trigonal BaMg2Bi2 (space group #164), magnesium-site iron | r2SCAN+rVV10 with HSE06 band edges | transition level above valence band (+1/0): 0.21 eV | transition level below conduction band (+1/0): 0.91 eV | transition level above valence band (0/-1): 0.87 eV | transition level below conduction band (0/-1): 0.26 eV